With r2SCAN shifted to the HSE06 gap, we obtain for silver yttrium molybdate (YAgMo2O8) in P-1, triclinic a threshold energy for direct absorption of 1 per micrometer of 3.39 eV, a calculated onset energy in excess of the band gap E_g of 0.30 eV, a threshold energy for direct absorption of 10 per micrometer of 3.80 eV, an α_dir(589 nm) of 0.00 per μm and a η_max of an ideal 0.5 μm thick solar cell (direct transitions only) of 1.5 %.

With r2SCAN+rVV10 shifted to the HSE06 gap, we obtain for SnGa2Br6 in R3, rhombohedral a threshold energy for direct absorption of 1 per micrometer of 3.24 eV, a calculated onset energy in excess of the band gap E_g of 0.07 eV, a threshold energy for direct absorption of 10 per micrometer of 3.67 eV, an α_dir(589 nm) of 0.00 per μm and a η_max of an ideal 0.5 μm thick solar cell (direct transitions only) of 2.4 %.

With r2SCAN+U shifted to the HSE06 gap, we obtain for NiKFr2F6 in I4/mmm, tetragonal a threshold energy for direct absorption of 1 per micrometer of 4.16 eV, a calculated onset energy in excess of the band gap E_g of 1.06 eV, a threshold energy for direct absorption of 10 per micrometer of 5.23 eV, an α_dir(589 nm) of 0.00 per μm and a η_max of an ideal 0.5 μm thick solar cell (direct transitions only) of 0.7 %.

With r2SCAN+U shifted to the HSE06 gap, we obtain for RaCo3V2O10H2 in R-3m, rhombohedral a threshold energy for direct absorption of 1 per micrometer of 3.92 eV, a calculated onset energy in excess of the band gap E_g of 0.23 eV, a threshold energy for direct absorption of 10 per micrometer of 4.19 eV, an α_dir(589 nm) of 0.00 per μm and a η_max of an ideal 0.5 μm thick solar cell (direct transitions only) of 0.1 %.

With r2SCAN shifted to the HSE06 gap, we obtain for TlKSiF6 in P312, trigonal a threshold energy for direct absorption of 1 per micrometer of 6.76 eV, a calculated onset energy in excess of the band gap E_g of 0.02 eV, a threshold energy for direct absorption of 10 per micrometer of 7.21 eV, an α_dir(589 nm) of 0.00 per μm and a η_max of an ideal 0.5 μm thick solar cell (direct transitions only) of 0.0 %.

Calculations on K2NiN4O12 in Cc, monoclinic with r2SCAN+U shifted to the HSE06 gap yield a threshold energy for direct absorption of 1 per micrometer of 5.21 eV, a calculated onset energy in excess of the band gap E_g of 0.25 eV, a threshold energy for direct absorption of 10 per micrometer of 6.05 eV, an α_dir(589 nm) of 0.00 per μm and a η_max of an ideal 0.5 μm thick solar cell (direct transitions only) of 0.0 %.

Calculations on K2AtBr in R-3m with r2SCAN shifted to the HSE06 gap + SOC yield a threshold energy for direct absorption of 1 per micrometer of 3.37 eV, a calculated onset energy in excess of the band gap E_g of 0.15 eV, a threshold energy for direct absorption of 10 per micrometer of 4.99 eV, an α_dir(589 nm) of 0.00 per μm and a η_max of an ideal 0.5 μm thick solar cell (direct transitions only) of 1.8 %.

With r2SCAN+rVV10 shifted to the HSE06 gap, we obtain for In2SrI4 in C2/m, monoclinic a threshold energy for direct absorption of 1 per micrometer of 2.99 eV, a calculated onset energy in excess of the band gap E_g of 0.20 eV, a threshold energy for direct absorption of 10 per micrometer of 3.20 eV, an α_dir(589 nm) of 0.00 per μm and a η_max of an ideal 0.5 μm thick solar cell (direct transitions only) of 4.3 %.